DFT results

HSE run on tetragonal Hf6InAl [P4/mmm], neutral Hf-site vacancy (V_Hf) (next to 8 Hf and 4 In), 32-atom cell, from the pure elements (remark: doubtful: it includes the strain energy of another functional's geometry) finished: E_form = 2.06 eV
LDA run on B2 YIn, neutral Y-on-In antisite (Y_In), 32-atom cell, Y-rich (remark: doubtful: it includes the strain energy of another functional's geometry) finished: E_form = -0.16 eV